DFT results

a mean-field microkinetic model on RPBE//rev-vdW-DF2 (worse than guessing on published processes) gives AB-type thermal ALD of Rh on Rh(111) (A = [RhCl(PF3)2]2, B = O2) (doses: 10 Pa for 2 s then 100 Pa for 10 s, with 5 s purges) (remark: this model missed its lab check; no growth of Rh; that may be false, as this functional puts deposition too far uphill) a net growth per cycle of rhodium at a deposition temperature of 100 °C of 0.00 atoms/nm².